1. Ti4VO8 (space group P1): r2SCAN+U modulus of rigidity (G) 75 GPa, elastic modulus 183 GPa
2. Re<sub>2</sub>La<sub>3</sub>O<sub>10</sub> (space group No. 12): r2SCAN meta-GGA modulus of rigidity (G) 57 GPa, elastic modulus 150 GPa
3. ferrous oxide (space group No. 15): r2SCAN+U+rVV10 modulus of rigidity (G) 63 GPa, elastic modulus 169 GPa; vs expt.: FeO (cubic, Fm-3m): shear modulus = 46.8 GPa (single crystal, isotropic average, zero-pressure intercept of linear fit below 4.7 GPa, GHz ultrasonic interferometry)
4. Ga3Ir(NO2)4(NO3)16 (space group P1): r2SCAN+rVV10 modulus of rigidity (G) 9 GPa, elastic modulus 22 GPa
5. Zr<sub>2</sub>GeTe (space group No. 194): r2SCAN+rVV10 modulus of rigidity (G) 48 GPa, elastic modulus 123 GPa
6. Ba<sub>3</sub>Cr<sub>4</sub>SbP<sub>8</sub>O<sub>32</sub> (space group No. 1): r2SCAN+U modulus of rigidity (G) 43 GPa, elastic modulus 107 GPa
7. Zr<sub>3</sub>GeO (space group No. 63): r2SCAN meta-GGA modulus of rigidity (G) 83 GPa, elastic modulus 212 GPa
8. Ni<sub>2</sub>V<sub>4</sub>N (space group No. 227): r2SCAN meta-GGA modulus of rigidity (G) 124 GPa, elastic modulus 315 GPa
9. lead zirconium oxide (space group No. 55): r2SCAN meta-GGA modulus of rigidity (G) 69 GPa, elastic modulus 176 GPa
10. PdNi<sub>7</sub>S<sub>16</sub> (space group No. 148): r2SCAN meta-GGA modulus of rigidity (G) 66 GPa, elastic modulus 160 GPa
11. AuPd<sub>2</sub> (space group No. 15): r2SCAN meta-GGA modulus of rigidity (G) 33 GPa, elastic modulus 93 GPa
12. Ti5Co6Cu (space group P-3m1): r2SCAN meta-GGA modulus of rigidity (G) 82 GPa, elastic modulus 211 GPa